DFT results

crystal	symmetry	functional	result
SnGeO2	Cm	DFT (LDA)	ΔEf -1.21 eV atom⁻¹
In4Se3S	P3m1	PBE+D3(BJ)	electron band mass 0.09 mₑ